1. gas-phase abstraction Ru(PhEt)(chd) + H → Ru(cyclo[C(CH2CH2)CHCHCHCHCH])(chd) + H2, PhEt: ethylbenzene, chd: 1,3-cyclohexadiene: ωB97M-V//ωB97X-D3(BJ) (remark: this method missed its lab check on transition metals' reaction enthalpies) reaction enthalpy at 298 K -8.9 kJ/mol, Gibbs energy of reaction at 100 °C and 1 bar -17.0 kJ/mol, Gibbs energy of reaction at 200 °C and 1 bar -19.8 kJ/mol, Gibbs energy of reaction at 300 °C and 1 bar -22.8 kJ/mol, Gibbs energy of reaction at 400 °C and 1 bar -26.0 kJ/mol
2. Si(100)(2×1)-H, one H atop each dimer atom, etch step Cl2(g) → Cl (on a further Si) + Cl (on the site's own Si and its neighbour Si), with the surface's Si-Si parted (the first reaction of Cl2 near the Si-H end group's bond of (*Si)2(*SiH)SiH), surface unit cell of 1.18 nm²: HSE06-D3(BJ)//r²SCAN+rVV10 (remark: not checked against measurements) adsorption energy before reaction (negative if bound) -0.29 eV, reaction energy (from the separated reactants to the product) -1.57 eV
3. a-InGaZnO₄ functionalized with OH at 6.9 groups/nm², C atom (in C6H15O3Si; bonded to 2 H, O and C; C-O 1.44 Å, C-C 1.52 Å) of the adsorbed product of the step O-H* + Si(OEt)4 → O-Si(OEt)3* + EtOH, surface coverage 0.86 nm⁻²: r²SCAN on r²SCAN+rVV10 geometries (remark: one small patch, and a learned potential made the glass; the surface is metastable, as it has a lower form; the product may have lower forms) Bader charge of C (ground state) 0.52 e, Bader charge of C (with the core hole, counting its charge) -0.56 e, adsorbate's gain of Bader electrons with the core hole (which overstates the charge transfer) 0.07
4. atomic H adsorbed on Ru(10-15) precovered with 2.4 (Cp) per nm², 1.69 nm² cell: optB88-vdW//rev-vdW-DF2 (remark: the same calculation in rev-vdW-DF2 missed its lab check on clean surfaces; the search may have missed a lower arrangement of the layer; the clean surface's cell may differ in width) change in adsorption energy from the clean surface (positive if weaker) 0.06 eV
5. the gas-phase dissociative ionization e⁻ + GeCl4(NHMe2) → GeCl4 + HNMe2⁺ + 2 e⁻: B2GP-PLYP-D3(BJ)//ωB97X-D3(BJ) (remark: not checked against measurements) thermochemical threshold energy at 0 K 8.54 eV
6. tetragonal TlPt₅Si in P4/mmm, geometry optimized at the r²SCAN level: hybrid DFT (HSE06) mean Fermi velocity 7.75 ×10⁵ m/s
7. layered hexagonal (held flat) AlN, clamped to the wurtzite phase's (0001) plane at +1% biaxial strain: HSE06 on r²SCAN+rVV10 geometries (remark: not checked against measurements) highest filled level relative to the wurtzite film's (aligned at the anions) 1.37 eV, lowest empty level relative to the wurtzite film's (aligned at the anions) 0.93 eV
8. gas-phase ion-pair formation e⁻ + BF3(OMe2) → BF2(OMe2)⁺ + F⁻ + e⁻: ωB97M-V//ωB97X-D3(BJ) (remark: not checked against measurements) thermochemical threshold energy at 0 K 8.97 eV
9. HfO₂ (monoclinic, P21/c), +2% biaxial strain relative to the polar phase's (001) plane, lowest-energy orientation for this phase: DFT (LDA) (remark: not checked against measurements) energy relative to the polar Pca21 film -82.9 meV per formula unit
10. Ca-doped polar orthorhombic Hf₀.₅Zr₀.₅O₂ (Pca2₁) with Ca on 3.12% of cation sites and charge-compensating vacancies on 1.56% of O sites, (001) thin film under -3% biaxial strain, one quasirandom Zr₁₆Hf₁₅CaO₆₃ supercell: r²SCAN+rVV10 effective coordination number of O 3.4, mean bond length of O 2.112 Å
11. wurtzite-structure GaN with 33.3% of its cation sites occupied by Y, (0001) film, +2% biaxial strain, one Ga₃₂Y₁₆N₄₈ SQS, lowest-barrier unconstrained switching path found, 48 f.u.: r²SCAN+rVV10 volume per cation site (at the transition state) 27.29 Å³, c/a ratio (at the transition state) 1.514, calculated band gap (at the transition state) 1.80 eV
12. gas-phase Co(SiH₃)⁺ production via e⁻ + Co(SiH₃)(CO) → Co(SiH₃)⁺ + CO + 2e⁻: PBE0-D3(BJ)//ωB97X-D3(BJ) (remark: not checked against measurements) thermochemical threshold energy at 0 K 8.99 eV